First-principles data

Calculations on a surface Hf atom (bonded to 6 O, and to Cl of the adsorbate; 0.6 Å below the adsorbate-free surface's top heavy atom) beside intact adsorbed MoO2Cl2 on pristine (001) facet of m-HfO2 (coverage 0.95 per nm²) with r2SCAN+rVV10 (remark: the surface is metastable, as it has a lower form; partly dissociated, with a bond stretched by over 18%; at best metastable, as a reacted form is lower; a bond of the surface opens) yield a shortest bond length Hf-O of 1.98 Å, a longest bond length Hf-O of 2.72 Å and a bond length Hf-Cl (to the adsorbate) of 2.52 Å.